* fluorite-type lutetium dihydride in Fm3̄m, cubic: r²SCAN min. optical phonon freq. at Γ (imag. as negative) 976.9 1/cm
* 1T-hafnium diselenide, +1% biaxial strain in the (0001) plane, other dimensions held: r2SCAN+rVV10 min. optical phonon freq. at Γ (imag. as negative) 103.8 1/cm
* Yb₂SO in P4/mmm, tetragonal: MACE-MPA-0+D3(BJ) (machine-learned potential) min. optical phonon freq. at Γ (imag. as negative) -67.87 1/cm
* RuAl₂ in I4/mmm, tetragonal, at 20 GPa: LDA min. optical phonon freq. at Γ (imag. as negative) 308.1 1/cm
* Ga₂AlP₃ in P3m1, trigonal, +2.4% biaxial strain in the (0001) plane, other dimensions held: GFN1-xTB (tight binding) min. optical phonon freq. at Γ (imag. as negative) 46.71 1/cm
* Pb2ZrSnO6 in P4mm: LDA min. optical phonon freq. at Γ (imag. as negative) -83.41 1/cm
* aluminum nitride, 2D sheet: PET-OMAD-S (machine-learned potential) min. optical phonon freq. at Γ (imag. as negative) 370.5 1/cm
* cadmium chloride, 2D sheet, -0.8% biaxial strain in its plane: GGA-PBEsol min. optical phonon freq. at Γ (imag. as negative) 125.3 1/cm
* Ti3NiPd2Ge3 in Amm2: MACE-MPA-0 (machine-learned potential) min. optical phonon freq. at Γ (imag. as negative) 87.48 1/cm
* B₅P₃As₂ in R3m, rhombohedral, +1.5% uniaxial strain along [0001]: GGA-PBEsol min. optical phonon freq. at Γ (imag. as negative) 105.1 1/cm, mean electronic dielectric constant ε_∞ 9.605, n_avg (long-wavelength limit, mean over directions) 3.099, birefringence Δn (n_e − n_o) 0.053
* 4H-SiC in P63mc, +1.5% biaxial strain in the (0001) plane: PET-OMat-S (machine-learned potential) min. optical phonon freq. at Γ (imag. as negative) 192.1 1/cm
* yttrium oxide in R3m, rhombohedral: PET-OMat-S+D3(BJ) (machine-learned potential) min. optical phonon freq. at Γ (imag. as negative) 100.6 1/cm